Au5RhY6 (space group Immm, no. 71) by r2SCAN → yttrium 4d occupation number per atom 2.1, centre of gravity of the occupied Y 4d states with respect to the Fermi energy -2.57 eV, rhodium 4d occupation number per atom 8.5, centre of gravity of the occupied Rh 4d states with respect to the Fermi energy -2.24 eV, gold 5d occupation number per atom 9.6, centre of gravity of the occupied Au 5d states with respect to the Fermi energy -5.08 eV
K3O4Pt2 (space group Cmcm, no. 63) by r2SCAN → potassium 3p occupation number per atom 6.0, centre of gravity of the occupied K 3p states with respect to the top of the valence band -13.64 eV, platinum 5d occupation number per atom 8.2, centre of gravity of the occupied Pt 5d states with respect to the top of the valence band -2.91 eV, oxygen 2p occupation number per atom 5.0, centre of gravity of the occupied O 2p states with respect to the top of the valence band -3.77 eV
Au5La (space group F-43m, no. 216) by r2SCAN → lanthanum 5d occupation number per atom 2.3, centre of gravity of the occupied La 5d states with respect to the Fermi energy -3.36 eV, lanthanum 4f occupation number per atom 0.2, centre of gravity of the occupied La 4f states with respect to the Fermi energy -2.86 eV, gold 5d occupation number per atom 9.7, centre of gravity of the occupied Au 5d states with respect to the Fermi energy -4.67 eV
RbS2SeSn (space group P-1, no. 2) by r2SCAN+rVV10 → rubidium 4p occupation number per atom 6.0, centre of gravity of the occupied Rb 4p states with respect to the top of the valence band -10.45 eV, tin 5s occupation number per atom 1.2, centre of gravity of the occupied Sn 5s states with respect to the top of the valence band -7.92 eV, tin 5p occupation number per atom 2.0, selenium 4p occupation number per atom 4.7